DFT results

SevenNet-l3i5 (machine-learned potential) run on lanthanum silver antimonide LaAg₃Sb₂ (space group #164), neutral La antisite on the Ag site (6-fold site), 36-atom supercell, elemental reference states finished: E_form = -2.47 eV
PET-OMAD-S (machine-learned potential) run on ordered Sn₀.₃Ge₀.₃Si₀.₄ (space group #8), neutral Ge self-interstitial, 30-atom supercell, elemental reference states finished: E_form = 2.54 eV
r2SCAN+rVV10 run on Ir-Al compound IrAl₃ (space group #63), (010) facet, t_film = 9.5 Å finished: theoretical electronic band gap = 0.00 eV
LDA run on calcium lanthanum selenide Ca₄LaSe₅ (space group #139), neutral Se vacancy (next to 6 Ca), 30-atom simulation cell finished: N(E) within ~0.4 eV of E_F = 0.227 states/eV per atom
rev-vdW-DF2 run on La2BiTe (space group R-3m), Br substituting for Te, 1 in 7 (remark: doubtful: it includes the strain energy of another functional's geometry) finished: substitution energy = 0.19 eV
BEEF-vdW run on AgBSe₂ (space group #1), Sb substituting for Se (site 2 of 4), sublattice concentration 1/16 (remark: doubtful: it includes the strain energy of another functional's geometry) finished: substitution energy = 2.28 eV
HSE06 run on ZrGe₂O₆, (10-11) film, film thickness ~12 Å, plane indexed on the ordered lattice, S replacing the outermost O atoms finished: VBM depth below vacuum = 7.22 eV
r2SCAN run on gold indium antimonide Au₆In₃Sb₂ (space group #14) finished: theoretical electronic band gap = 0.00 eV
PBEsol run on HfSb2 (space group I4/mcm) (remark: without LO-TO splitting) finished: maximum zone-center phonon frequency (no LO-TO splitting) = 204 cm-1
HISS+SOC run on gold rhodium oxide AuRhO₂ (space group #194), (10-10) facet, t_film = 8.0 Å (remark: doubtful: it includes the strain energy of another functional's geometry) finished: surface formation energy = 1.26 J m⁻²
v2-sregTM run on Ta₂NbCN₂ (space group #8) finished: N(E) within ~0.4 eV of E_F = 0.423 states/eV per atom
HSE06+D3 run on As₂S₂Se (space group #14), sheet, 2 layers thick finished: VBM depth below vacuum = 6.21 eV